r2SCAN+rVV10 run on Sc2BiP (P63/mmc), (10-12) surface finished: surface energy = 1.2 J/m2